According to r²SCAN, NiCrAlO4 (space group No. 74) has a magnetization M of 0.00 μB/atom.

According to PBE, LiNbO3-type lithium tantalate (-0.5% (0001) biaxial strain) has a strain perpendicular to the (0001) plane of 0.302 %.

According to optB88-vdW, Sn2GeSeTe2 (space group No. 164) ([0001], [1-100] shear strain component = +2.4%) has a calculated bandgap of 0.15 eV.

According to MACE-MPA-0 (machine-learned potential), Cd4S2SeTe (space group No. 156) has a bulk modulus B of 41 GPa.